## V_O plus 2 N replacing 2 neighboring O, near the a-HfO<sub>2</sub>/a-SiO<sub>2</sub> heterointerface, 1.2 Å into the a-HfO<sub>2</sub> from interface 1
HISS results
remark: one site in one model; a nearby site is lower; a lower state of another sort isn't counted; the same calculation in HSE06 missed its lab check
transition level above valence band of amorphous HfO2 (0/-1): 4.86 eV